{"formula": "InNbMoO7", "sg": "No. 147", "case": "(0001) surface", "xc": "r2SCAN+rVV10", "ionisation energy I at the semilocal level [eV]": 9.24, "electron affinity (semilocal DFT) [eV]": 5.75}